Computed values

Q: What does r²SCAN+rVV10 give for the reaction Hf(NMe2)4 → C8H23HfN4* + H* (by C-H scission; Hf(NMe2)4 = tetrakis(dimethylamido)hafnium) at a full inhibitor layer of isopropanol (bound by iPrOH → C3H7O* + ½ H2; 3.8 per nm²), less one molecule per cell, on Ru (0001), bare (1.57 nm² supercell) (remark: not checked against measurements; no path to this product was searched; the inhibitors move aside, over an unknown barrier)?
A: The reaction energy (from the separated reactants to the adsorbed products) is -1.78 eV.

Task: estimate the r²SCAN + T-matrix and Boltzmann transport result for B replacing C (B$_\text{C}$) in 4H-silicon carbide (4H polytype, quasi-cubic C site, q = 0, spin moment 1 μ$_B$, defect density 1e20 cm⁻³) (remark: this method missed its lab check; leaves out scattering by the defect's spin or reorientation; rough, as its electronic state depends on the k-points; the force constants are rough).
Answer: mean phonon-defect scattering rate from the mass change alone (2 THz) 0.00013 ns⁻¹, mean phonon-defect scattering rate from the mass change alone (3 THz) 0.00065 ns⁻¹, mean phonon-defect scattering rate from the mass change alone (4 THz) 0.0021 ns⁻¹, mean phonon-defect scattering rate from the mass change alone (6 THz) 0.012 ns⁻¹, mean phonon-defect scattering rate from the mass change alone (8 THz) 0.047 ns⁻¹ and mean phonon-defect scattering rate from the mass change alone (12 THz) 0.080 ns⁻¹

Q: What does rev-vdW-DF2 give for atomic B on the Al-terminated θ-CuAl2(001) surface (1.4 B atoms per nm², energetically preferred site)?
A: The vibrational frequency of B in the fixed host (lowest of three modes) is 427 cm⁻¹, the vibrational frequency of B in the fixed host (middle of three modes) is 514 cm⁻¹ and the vibrational frequency of B in the fixed host (highest of three modes) is 521 cm⁻¹.

Q: What does r²SCAN+rVV10 give for the 180° DW on (10$\bar{1}$0) in wurtzite-type Al$_{0.750}$Mg$_{0.167}$Ta$_{0.083}$N (IDB* boundary (zigzag), random-alloy model with 216 sites, one configuration only)?
A: The mean bond length of Al (inside a domain) is 1.902 Å, the mean bond length of Mg (inside a domain) is 2.055 Å, the mean bond length of Ta (inside a domain) is 1.980 Å, the mean bond length of Al (at the wall) is 1.897 Å, the mean bond length of Mg (at the wall) is 2.052 Å and the mean bond length of Ta (at the wall) is 1.984 Å.

Task: estimate the DFT-PBEsol result for Ga-doped monoclinic Hf$_{0.5}$Zr$_{0.5}$O$_2$ (P21/c) with Ga on 6.25% of cation sites and charge-compensating vacancies on 1.56% of O sites (in-plane cell vectors of the polar phase's (001) plane scaled by +1% biaxial strain, own orientation of lowest energy, one special quasi-random Hf$_{15}$Zr$_{15}$Ga$_2$O$_{63}$ cell) (remark: not checked against measurements).
Answer: theoretical band gap (counting any defect levels) 3.7 eV

Q: What does DFT-HSE06 give for Ag on Al's site in wurtzite AlN (space group P63mc) (remark: less sure for a partly filled d or f shell; the host's gap may be too narrow)?
A: The transition level above valence band (+1/0) is 1.01 eV, the transition level below conduction band (+1/0) is 4.59 eV, the transition level above valence band (0/-1) is 1.66 eV, the transition level below conduction band (0/-1) is 3.93 eV, the transition level above valence band (-1/-2) is 2.48 eV and the transition level below conduction band (-1/-2) is 3.12 eV.

Task: estimate the DFT-r2SCAN result for Zn substituting for Ti at the (011) twin boundary in C54 TiSi2 (substituting on the most open Ti site, one solute atom per 1.13 nm², with a the shortest axis and c the longest) (remark: not checked against measurements).
Answer: segregation energy from a substitutional site in bulk TiSi2 (negative if bound) -0.64 eV

Q: What does optB88-vdW//rev-vdW-DF2 give for the reaction Mo(EtCp)2* → Mo(EtCp)* + (EtCp)* on Mo(110) (remark: the same calculation in rev-vdW-DF2 missed its lab check)?
A: The activation barrier from the adsorbed reactant is 0.37 eV.

Task: estimate the rev-vdW-DF2 result for Ga(NH$_3$)Cl$_3$ (solid) (molecular crystal, space group Pbca, 8 formula units per primitive cell, hypothetical packing copied from the Al analogue) (remark: this method missed its lab check on differences between like compounds; a free molecule has an imaginary mode; this functional's sublimation energies depend on the pseudopotentials).
Answer: static sublimation energy (no vibrations) 110.5 kJ/mol, sublimation enthalpy at 298 K 105.5 kJ/mol, energy to separate the crystal into unrelaxed molecules 123.5 kJ/mol and energy change of a free molecule on relaxing from its shape in the crystal -12.9 kJ/mol

Task: estimate the DD-PBE0 result for H_i in low-density a-InGaZnO$_4$ (ρ = 4.75 g/cm³) (sample #8, 168 atoms) (remark: a learned potential made the glass; not checked against measurements).
Answer: transition level below conduction band (+1/-1, between each charge's most stable site, counting only the hydride at -1) -0.18 eV and transition level below conduction band (+1/-1, between each charge's most stable site) 0.20 eV

Task: estimate the r²SCAN molecular dynamics result for one impact of a neutral 15 eV Ar atom on rearranged form of amorphous SiO2 with F (incident along the normal, aimed at a point 0.1 Å from the middle of the widest gap between the top atoms, on a line that passes 1.84 Å from F 0.5 Å below the top and 1.56 Å from O 1.2 Å below the top, slab at 0 K, depths below the host's highest atom, negative above it) (remark: one trajectory, not a mean; a learned potential made the glass).
Answer: depth of the projectile (at 1.3 fs) -2.18 Å, depth of the projectile (at 8.9 fs) -1.53 Å, depth of the projectile (at 16.6 fs) -0.89 Å, depth of the projectile (at 24.7 fs) -0.24 Å, depth of the projectile (at 33.7 fs) 0.38 Å and depth of the projectile (at 43.4 fs) 0.96 Å

Q: What does HSE06 on r²SCAN geometries give for an O atom (bonded to 1 In, 1 Ga and 1 Zn; 3.19 Å from the defect) at an O vacancy (charge 0; the missing O was bonded to 2 Ga and 1 Zn; nearest metals Ga at 1.5 Å, Ga at 1.8 Å, Zn at 2.7 Å, Ga at 3.4 Å and Zn at 3.5 Å) in amorphous In-Ga-Zn oxide (In:Ga:Zn = 1:3:2) (remark: such values missed their lab check; a learned potential made the glass)?
A: The quadrupole coupling C_Q of ¹⁷O is 4.15 MHz.

Q: What does a mean-field microkinetic model on RPBE//rev-vdW-DF2 (worse than guessing on published processes) give for thermal Ir ALD on Ir(111) (Ir(acac)3 + B$_2$H$_6$) (doses: 10 Pa for 2 s then 100 Pa for 10 s, with 5 s purges, acac: acetylacetonate) (remark: this model missed its lab check; the model has no sink for the precursor's carbon, so any that stays limits growth; saturation is unsure, as dense layers rebuild the surface; no growth of Ir, with solid B favoured; that may be false, as this functional puts deposition too far uphill)?
A: The net Ir growth per cycle (100 °C) is 0.00 atoms/nm², the net Ir growth per cycle (200 °C) is 0.00 atoms/nm², the net Ir growth per cycle (300 °C) is 0.00 atoms/nm² and the net Ir growth per cycle (400 °C) is 0.00 atoms/nm².

Task: estimate the detailed balance with unit sticking on optB88-vdW//rev-vdW-DF2 result for AlH2(CH3CH(CH3)O) adsorbed on Al-terminated γ-TiAl(110) (remark: the same calculation in rev-vdW-DF2 missed its lab check on binding energies; some starts fell apart, so it may be short-lived).
Answer: log10 of the desorption rate constant in s⁻¹ (200 °C) -6.3, log10 of the desorption rate constant in s⁻¹ (300 °C) -2.0 and log10 of the desorption rate constant in s⁻¹ (400 °C) 0.9

Task: estimate the DD-RSH-CAM result for interstitial Mo in wurtzite GaN (space group P63mc).
Answer: distance from the Mo atom to its nearest neighbour, N (charge +5) 1.73 Å, distance from the Mo atom to its nearest neighbour, N (charge +4) 1.73 Å, distance from the Mo atom to its nearest neighbour, N (charge +3) 2.03 Å, distance from the Mo atom to its nearest neighbour, N (charge +2) 2.06 Å and distance from the Mo atom to its nearest neighbour, N (charge +1) 2.22 Å

Task: estimate the r²SCAN+rVV10 result for a single Ru adatom on graphene under 3% of biaxial tension (remark: this method missed its lab check on metal adatoms).
Answer: adsorption energy from the free atom (negative if bound) -1.788 eV